Calculated properties

AuNi4Sc (F-43m, no. 216), neutral Au on the Ni site, 24-atom cell | PBEsol | N(E) within ~0.4 eV of E_F 0.991 states/eV per atom
MgVO3 (Cmcm), Ni substituting for V, 16.7% Ni | MS0 | total magnetization of the cell 7 μB | largest single-site spin moment (m_max) 1.879 μB
MnFe3CoNi (P4mm), (110) surface, 5.2 Å film | MACE-MPA-0 (machine-learned potential) | surface energy γ 2.43 J/m2
ordered Sn0.375Si0.625 (Pmm2, no. 25), neutral Si on the Sn site (site 1 of 3), 32-atom cell, Si-rich | PBEsol | formation energy E_f 0.22 eV
RhIrSr2O8 (C2, no. 5) | PBEsol+DMFT | largest paramagnetic-state d-shell local moment at long times 0.208 μB | largest instantaneous d-electron local moment 1.381 μB | quasiparticle mass renormalisation 1.060
AgW4 (I4/m, no. 87), Cd-on-Ag substitution, 1 in 5 | r2SCAN+rVV10 | N(E) within ~0.4 eV of E_F 0.704 states/eV per atom
PtNbSeSTe2, sheet | rSCAN | N(E) within ~0.4 eV of E_F 0.483 states/eV per atom
Co8W (I4/mmm, no. 139) | LDA | N(E) within ~0.4 eV of E_F 1.395 states/eV per atom | spin polarization ratio near the Fermi energy -39.89 % | largest single-site spin moment (m_max) 1.215 μB
WCo2Si2 (Fmmm, no. 69) | r²SCAN | cell volume per atom 12.1 Å³/atom
MgYPt4Al2, (11-20) film, about 9 Å thick (on the ordered crystal's own axes), with Cd for the outermost Mg | PBEsol | average nearest-neighbor distance 2.588 Å | thickness t measured between outermost atomic centres 8.092 Å | distance from a substituted site to the nearest host atom in the film 2.678 Å
NbTaLa2O8 (C2, no. 5), N-on-O substitution (site 1 of 4), 1 in 16 | N12-SX | calculated largest spacing between adjacent energy levels near the Fermi level 2.578 eV | calculated energy gap between occupied and unoccupied states 2.306 eV | total magnetization of the cell 1 μB | largest single-site spin moment (m_max) 0.554 μB
Zr6PtPd (I4/mmm), (100) surface, 7.0 Å film | HSE06 | N(E) within ~0.2 eV of E_F 1.012 states/eV per atom
Ag3Te (P63/mmc, no. 194), (0001) face, 9.5 Å film | r2SCAN+SOC (remark: doubtful: it includes the strain energy of another functional's geometry) | surface energy γ 0.62 J/m2
ordered Cd0.5Zn0.5Te (P3m1, no. 156) | r²SCAN | elastic stiffness constant C44 15.32 GPa | ν (Hill average) 0.318 | longitudinal wave velocity of the polycrystalline aggregate 3.462 km/s | transverse sound velocity v_t of the polycrystalline aggregate 1.790 km/s | θ_D from the mean sound velocity 188.8 K
TiZrHf2N4 (P3m1, no. 156) | PBEsol | cell volume per atom 11.0 Å³/atom
SrSnP2O8 (P-3), neutral O vacancy (2-fold site), 36-atom cell | evGW@r2SCAN | calculated largest spacing between adjacent energy levels near the Fermi level 7.330 eV | calculated energy gap between occupied and unoccupied states 7.330 eV [measured: undoped SrSnP2O8 (phase not stated): optical gap 3.76 eV (UV absorption edge, UV-Vis absorption)]